Computed values

Within SevenNet-0+D3(BJ) (machine-learned potential), Sn3GeSSe7 (Pm) is found to have a bulk modulus of 25 GPa.
SnSiGe2S8 (C2, #5) was studied in GGA-PBE, where its energy of formation equals -0.35 eV/atom.
Iridium incorporated on the platinum sublattice (IrPt) in orthorhombic PtSi (1 in 16) was studied in GGA-PBE, where its lattice constant a equals 5.626 Å, its lattice constant b equals 3.630 Å, its lattice constant c equals 5.994 Å, its mean distance from the doped site to its 10 nearest neighbours equals 2.668 Å and its change in volume per atom equals -0.518 %.
Sc4AlInN6 (C2/m, #12) was studied in GGA-PBE, where its bulk modulus equals 196 GPa.
Ge2S3Se (R-3m, #166) was studied in r2SCAN meta-GGA, where its volume equals 20.5 Å³/atom.
AlCl3 (C2/m, #12) was studied in r2SCAN+D3(BJ), where its calculated band gap equals 5.84 eV.
the In2WO6 (001) surface (P4_2/mnm, #136) (19.3 Å film) was studied in GGA-PBE, where its surface energy equals 1.09 J/m2.
the BaSrO2 (110) surface (P4/mmm, #123) (5.4 Å film) was studied in revPBE (remark: doubtful), where its calculated smallest direct gap equals 2.894 eV.
Within DFT-LDA, a neutral oxygen vacancy defect (VO) in MgSn3O4 (I4mm, #107) (32-atom cell, from the pure elements) is found to have a defect formation energy of 4.54 eV.
the NbWMo (010) surface (Fmm2, #42) (9.0 Å film) was studied in PET-OMat-S (machine-learned potential), where its surface energy equals 2.74 J/m2.
Within GGA-PBE, the TiNbRu2 (110) surface (P4/mmm, #123) (4.3 Å film) (remark: doubtful: it includes the strain energy of another functional's geometry) is found to have a surface energy of 2.13 J/m2.
Within GGA-PBE, gallium incorporated on the silicon sublattice (GaSi) in beta-cristobalite SiO2 (I-42d, #122) (under +1% of biaxial strain in the (001) plane, 1 in 8) is found to have a calculated widest gap near the Fermi level of 5.272 eV and a calculated gap between filled and empty levels of 0.000 eV. When undoped SiO2 (phase not stated) is measured, the band gap is 9.0 eV (indirect).